Q: What does DFT-r2SCAN give for a neutral V_O center (3-fold site) in H8CdCuO4Cl4 (#2) (36-atom cell)?
A: The total magnetization of the cell is 2 μB and the maximum spin magnetic moment on a single atom is 0.637 μB.

Q: What does WC give for the (001) surface of TiCuSb (I4/mmm) (6.7 Å film) (remark: doubtful: it includes the strain energy of another functional's geometry)?
A: The specific surface energy is 0.94 J/m^2.

Q: What does DFT-HSE06 give for a Cd_Nb center in Nb-Ir compound NbIr (#123) (1 in 16)?
A: The density of electronic states g(E) within roughly 0.4 eV on either side of the Fermi level is 0.619 states/eV per atom.

Q: What does r2SCAN+D3(BJ) give for a neutral Mg_Cd center in MgCd2SnO4 (magnesium cadmium tin oxide) (#38) (32-atom cell, from the pure elements) (remark: doubtful: a label or description may not fit the structure that was computed)?
A: The formation energy is -3.01 eV.

Q: What does r2SCAN+D3(BJ)-ATM give for a (11-20)-oriented surface of La2RuAlO6 (lanthanum ruthenium aluminum oxide) (#148) (5.5 Å film)?
A: The E_vac − E_VBM is 4.98 eV.

Task: estimate the DFT-r2SCAN result for Ti2FeCoSb2 (titanium iron cobalt antimonide) (#160) (remark: doubtful).
Answer: lowest optical phonon frequency at Γ (imaginary shown as negative) 118.4 cm^-1

Q: What does BLYP give for a neutral B interstitial in Mg5Pt6Ni (Immm) (36-atom cell)?
A: The density of electronic states g(E) within roughly 0.4 eV on either side of the Fermi level is 0.410 states/eV per atom.

Q: What does DFT-HSE06 give for the (100) surface of CaPdCd (Pnma) (10.8 Å film)?
A: The work function Φ is 3.90 eV.

Task: estimate the AM05 result for LaZnAsN (#160).
Answer: density of electronic states g(E) within roughly 0.2 eV on either side of the Fermi level 0.838 states/eV per atom and avg. Fermi velocity v_F 2.605 10⁵ m/s

Task: estimate the DFT-r2SCAN result for PdS2 (palladium sulfide) (#58).
Answer: a 4.821 Å, b 5.749 Å, unit cell dimension c 3.845 Å, theoretical density 5.314 g cm⁻³, mean nearest-neighbour distance 2.160 Å and mean Pd–neighbor distance (6 nearest neighbors) 2.518 Å
Measurements on PdS2 (Pbca) find a density of 4.75 g/cm³.

Task: estimate the DFT-PBEsol result for the Fe-Co-Pd-Ni compound Fe4CoPd2Ni (#123).
Answer: a 5.146 Å, unit cell dimension c 3.629 Å, theoretical density 9.570 g cm⁻³, mean nearest-neighbour distance 2.558 Å and mean Ni–neighbor distance (12 nearest neighbors) 2.579 Å

Task: estimate the r2SCAN+D3(BJ) result for AgAuAsPO4 (#6).
Answer: volume per atom 15.2 Å³/atom

Task: estimate the SOGGA result for a P_S center (3-fold site) in KMo6S8 (potassium molybdenum sulfide) (#148) (1 in 16).
Answer: density of electronic states g(E) within roughly 0.4 eV on either side of the Fermi level 0.567 states/eV per atom

Task: estimate the DFT-HSE06 result for a (110)-oriented surface of Fe-Rh-Co-Ga compound FeRhCoGa (#216) (8.2 Å film).
Answer: density of electronic states g(E) within roughly 0.2 eV on either side of the Fermi level 0.294 states/eV per atom, DOS spin polarization near E_F 9.21 % and maximum spin magnetic moment on a single atom 3.496 μB

Task: estimate the DFT (LDA) result for the (100) surface of YCu2Zn (Pnma) (6.8 Å film).
Answer: calculated electronic band gap 0.00 eV

Q: What does DFT-PBEsol give for ScPt2Si2 (scandium platinum silicide) (#129)?
A: The density of electronic states g(E) within roughly 0.2 eV on either side of the Fermi level is 0.437 states/eV per atom, the G_VRH is 56.68 GPa, the modulus of elasticity (Hill average) is 153.5 GPa, the elastic constant C11 is 215.9 GPa, the elastic constant C12 is 136.1 GPa and the elastic constant C13 is 157.3 GPa.

Q: What does vdW-DF3-opt1 give for a neutral Hf vacancy (site 2 of 2) in Hf4ZnGaN2 (P-6m2) (32-atom cell)?
A: The density of electronic states g(E) within roughly 0.4 eV on either side of the Fermi level is 0.390 states/eV per atom.

Task: estimate the LAK result for Sr2ZrTiO6 (Fm-3m).
Answer: calculated electronic band gap 3.02 eV

Task: estimate the DFT-HSE06 result for an orthorhombic perovskite ScCrO3(001) slab (5.0 Å film) (remark: not the ground state).
Answer: maximum spin magnetic moment on a single atom 2.514 μB

Task: estimate the DFT-HSE06 result for a (001)-oriented surface of AgAuTe (silver gold telluride) (#12) (5.6 Å film).
Answer: E_vac − E_VBM 5.51 eV

Q: What does r2SCAN+SOC give for V3Co (Pm-3n)?
A: The density of electronic states g(E) within roughly 0.4 eV on either side of the Fermi level is 0.935 states/eV per atom.

Task: estimate the HSE06+D3 result for a sheet of SiSSe (P21/c) (1 layer).
Answer: energy of cleavage 0.16 J/m^2

Task: estimate the DFT-r2SCAN result for Cr3Si4 (chromium silicide) (#139).
Answer: density of electronic states g(E) within roughly 0.4 eV on either side of the Fermi level 0.359 states/eV per atom

Task: estimate the DFT-r2SCAN result for an Al_Mn center in MnCo2Ge (manganese cobalt germanide) (#225) (25% Al).
Answer: density of electronic states g(E) within roughly 0.4 eV on either side of the Fermi level 0.341 states/eV per atom, DOS spin polarization near E_F 47.28 %, total magnetization of the cell 16.24 μB and maximum spin magnetic moment on a single atom 3.263 μB

Q: What does DFT-PBEsol give for a (010) film of Ba-Zn-In compound Ba5ZnIn2 (about 7 Å thick (on the ordered crystal's own axes), with Ca for the outermost Ba)?
A: The work function Φ is 2.77 eV.

Task: estimate the DFT-r2SCAN result for a neutral V_O center in Ca2LuSbO6 (#148) (40-atom cell).
Answer: mean radial shift ⟨Δr⟩ of the defect's first neighbours (negative if inward) 0.007 Å and displacement d_max of the most displaced host atom 0.583 Å

Q: What does DFT-HSE06 give for the Y-Ag-Ga compound Y2Ag2Ga3 (#12)?
A: The calculated electronic band gap is 0.00 eV.

Task: estimate the OFR2 result for the (100) surface of Ga5Al7 (C2/m) (19.7 Å film).
Answer: work function Φ 4.17 eV

Task: estimate the DFT-PBEsol result for the W-Ru-Al compound WRu5Al4 (#123) (remark: without LO-TO splitting).
Answer: highest-frequency Γ mode without LO–TO splitting 347 cm^-1

Q: What does GAM give for a (11-20)-oriented surface of Sr-Mg-Zn-In compound SrMg2Zn2In2 (#166) (4.6 Å film)?
A: The work function Φ is 3.57 eV.

Q: What does DFT-HSE06 give for the Yb-Pd compound Yb3Pd4 (#148) (remark: doubtful: the average over energy may be far from the value at the Fermi level itself, and can even change the other way)?
A: The density of electronic states g(E) within roughly 0.4 eV on either side of the Fermi level is 0.594 states/eV per atom.

Task: estimate the DFT-PBEsol result for a (010)-oriented surface of Cu2V2O7 (copper vanadium oxide) (#43) (10.2 Å film) (remark: not the ground state).
Answer: net spin moment 0.17 μ_B/atom